Calculated properties

## Ti2Ga [P63/mmc], (10-10) surface, 7.8 Å film
vdW-DF-C09 results
work function: 3.7 eV

## rock salt niobium(IV) carbide
PBEsol results
energy of formation: -0.6 eV/atom
experimental value: formation enthalpy = -140.6 kJ/mol (fcc, 298 K)

## boron nitride, 2D slab
LDA results
electron affinity: 1.5 eV

## Al3NO3 [R-3m], C substituting for N, 1 in 4
revTPSS results
remark: doubtful
net spin moment of the cell: 1 μB

## CoPd [P-3m1], (10-10) surface, 9.1 Å film
r2SCAN results
net moment: 1.1 μB/atom

## PtNiGeSi [P2_1/m], (010) face, 5.3 Å thick
PBE results
mean distance to the nearest neighbour: 2.328 Å
distance between the film's outermost nuclei: 3.627 Å
shortest distance between two atoms: 2.255 Å

## niobium(IV) selenide [P6_3/mmc], 2D slab, thickness of 5 layers
PBE+D3(BJ) results
cleavage energy: 0.6 J/m2

## zinc blende tin monocarbide, substitutional B impurity at the C site, 25% B doping
PBEsol results
lattice constant a: 5.093 Å
mean distance from the doped site to its 4 nearest neighbours: 2.220 Å
change in volume per atom: 3.602 %

## R8 germanium, Sn substitutional (site 1 of 2), 12.5% Sn doping
PBEsol results
remark: doubtful: the cells may differ in a second way, such as a distortion that only some of them made, so their differences needn't come from the stated change
density of states within about 0.4 eV of the Fermi level: 0.247 states/eV per atom

## ordered GaP0.5Sb0.5 [R3m], substitutional Cd impurity at the Ga site (next to 1 P and 3 Sb), 7.14% Cd doping
LAK results
density of states within about 0.4 eV of the Fermi level: 0.126 states/eV per atom

## zinc blende Sn0.5Ge0.5, (110) face, slab thickness 6.5 Å, H-passivated
LDA results
surface energy relative to the bulk and H2 molecules: 0.260 J/m²

## HfPtGe2 [Pmn2_1], (100) face, 3.9 Å thick
rev-vdW-DF2 results
electron affinity: 4.3 eV